crystal; symmetry; system; theory; remark; shortest interatomic distance d(In–P) at the highest stress for pairs that were neighbours before straining [Å]; length of the longest original In–P bond at the stress maximum [Å]; shortest interatomic distance d(C–P) at the highest stress for pairs that were neighbours before straining [Å]; length of the longest original C–P bond at the stress maximum [Å]
InP; F-43m; ordered alloy with C substituting for 1 of 8 In atoms, neutral In7CP8 cell of symmetry R3m, in tension along [111], other stresses relaxed; r²SCAN; the cell distorts with no load, and only one orientation of that was followed; 2.45; 2.97; 1.84; 1.84